Computed values

formula; symmetry; system; functional; result
In2Al2YLa; No. 164; -; DFT-r2SCAN; lowest optical phonon at the zone centre (negative if imaginary) 62.49 cm⁻¹
ZnMgTi2Sc4N2; No. 139; -; DFT-PBEsol; volume 16.0 Å³/atom
Cd3MgS3Se; No. 156; 2 GPa; DFT-PBEsol; volume 24.3 Å³/atom
Ag2TeI6; No. 148; -; r2SCAN+D3(BJ); hole mass (harmonic mean over directions) 0.800 m_e